Computed values

Ba$_{3}$Hf$_{2}$PbO$_{9}$ in P-3m1, no. 164 | r2SCAN meta-GGA | lowest optical phonon at the zone centre (negative if imaginary): 86.28 cm⁻¹ | mean electronic relative permittivity: 4.539 | long-wavelength refractive index (mean over directions): 2.130 | birefringence (extraordinary less ordinary index): -0.002